When the reaction SiH2Cl2(g) → SiHCl2* + H* (dissociative adsorption) at the two atoms of one dimer (bare Si and bare Si) on otherwise Cl-terminated Si(001)-(2×1) (2.36 nm² cell) is calculated with transition-state theory on HSE06-D3(BJ)//r2SCAN+rVV10 (remark: r2SCAN+rVV10 missed its lab check on barriers), the log10 of the rate of crossing the barrier in s⁻¹ (from the gas at 1 Torr, per free site, 400 °C) is 3.9, the log10 of the rate of crossing the barrier in s⁻¹ (from the gas at 1 Torr, per free site, 600 °C) is 3.3, the log10 of the rate of crossing the barrier in s⁻¹ (from the gas at 1 Torr, per free site, 800 °C) is 3.0, the log10 of the rate of crossing the barrier in s⁻¹ (from the gas at 1 Torr, per free site, 1000 °C) is 2.8, the log10 of the rate constant of crossing the barrier in s⁻¹ (from the adsorbed state, 400 °C) is 9.6 and the log10 of the rate constant of crossing the barrier in s⁻¹ (from the adsorbed state, 600 °C) is 10.2. When the reaction O-SiH(NMe2)2* + O3 → O-Si(NMe2)2(OOOH)* (oxidant's insertion; following O-H* + SiH(NMe2)3 → O-SiH(NMe2)2* + HNMe2; the grafted Si is bonded to one O of the surface) on α-cristobalite SiO2(101) with single silanols (one OH per surface Si) at 4.9 per nm² (1.63 nm² cell) is calculated with transition-state theory on r2SCAN+rVV10 (remark: not checked against measurements; one determinant describes ozone poorly), the log10 of the rate of crossing the barrier in s⁻¹ (from the gas at 1 Torr, per free site, 300 °C) is 4.7, the log10 of the rate of crossing the barrier in s⁻¹ (from the gas at 1 Torr, per free site, 400 °C) is 4.5, the log10 of the rate constant of crossing the barrier in s⁻¹ (from the adsorbed state, 100 °C) is 9.1, the log10 of the rate constant of crossing the barrier in s⁻¹ (from the adsorbed state, 200 °C) is 10.1, the log10 of the rate constant of crossing the barrier in s⁻¹ (from the adsorbed state, 300 °C) is 10.8 and the log10 of the rate constant of crossing the barrier in s⁻¹ (from the adsorbed state, 400 °C) is 11.3.